Calculated properties

crystal	space group	method	result
Ba2BeNpSe5	Cmc21	r2SCAN+rVV10	distance between the nearest beryllium and selenium atoms 2.16 Å; distance between the nearest neptunium and selenium atoms 2.75 Å; distance between the nearest barium and selenium atoms 3.17 Å
NpTe	Fm-3m	r2SCAN+rVV10	distance between the nearest neptunium and tellurium atoms 3.14 Å
Ba2Pt5Au12	R-3m	r2SCAN meta-GGA	distance between the nearest platinum and gold atoms 2.75 Å; distance between nearest platinum atoms 2.81 Å; distance between the nearest barium and platinum atoms 3.29 Å
ScZn2Sn2 intermetallic	Cmcm, #63	r2SCAN meta-GGA	distance between nearest zinc atoms 2.60 Å; distance between the nearest zinc and tin atoms 2.79 Å; distance between nearest tin atoms 2.98 Å; distance between the nearest scandium and tin atoms 3.02 Å
Co2Zn11	I-43m	r2SCAN meta-GGA	distance between the nearest cobalt and zinc atoms 2.49 Å; distance between nearest zinc atoms 2.56 Å
rubidium beryllium chloride RbBeCl3	C2/m, #12	r2SCAN+rVV10	distance between the nearest beryllium and chlorine atoms 1.98 Å; distance between the nearest rubidium and chlorine atoms 3.33 Å
scandium platinum silicide ScPtSi	Pnma, #62	r2SCAN meta-GGA	distance between the nearest platinum and silicon atoms 2.44 Å; distance between the nearest scandium and platinum atoms 2.86 Å
Ag2 Cl2 Cu1 F1	Cmc21, #36	r2SCAN+rVV10	distance between the nearest copper and fluorine atoms 2.13 Å; distance between the nearest copper and chlorine atoms 2.21 Å; distance between the nearest silver and fluorine atoms 2.32 Å
YTi2Pt2 intermetallic	I4/mmm, #139	r2SCAN meta-GGA	distance between the nearest titanium and platinum atoms 2.54 Å; distance between the nearest yttrium and platinum atoms 3.33 Å
V4Cr3Fe2 intermetallic	P-3m1, #164	r2SCAN meta-GGA	distance between the nearest vanadium and iron atoms 2.53 Å; distance between the nearest vanadium and chromium atoms 2.54 Å
neodymium yttrium chromium nitride NdYCrN4	P21/m, #11	r2SCAN meta-GGA	distance between the nearest chromium and nitrogen atoms 1.69 Å; distance between the nearest yttrium and nitrogen atoms 2.34 Å; distance between the nearest neodymium and nitrogen atoms 2.49 Å
Rb2CrU2S6	C2/m	r2SCAN+rVV10	distance between the nearest chromium and sulfur atoms 2.48 Å; distance between the nearest uranium and sulfur atoms 2.70 Å; distance between the nearest rubidium and sulfur atoms 3.30 Å
rubidium gold bromide Rb2AuBr5	I4mm, #107	r2SCAN+rVV10	distance between the nearest gold and bromine atoms 2.49 Å; distance between the nearest rubidium and bromine atoms 3.55 Å
Mg2Pt9Ge	P4/mmm	r2SCAN meta-GGA	distance between the nearest magnesium and platinum atoms 2.77 Å; distance between the nearest platinum and germanium atoms 2.77 Å; distance between nearest platinum atoms 2.77 Å
HfIr2Cu intermetallic	P4/mmm, #123	r2SCAN meta-GGA	distance between the nearest hafnium and iridium atoms 2.73 Å; distance between the nearest iridium and copper atoms 2.73 Å
osmium silicide Os2Si3	Pbcn, #60	r2SCAN meta-GGA	distance between the nearest osmium and silicon atoms 2.34 Å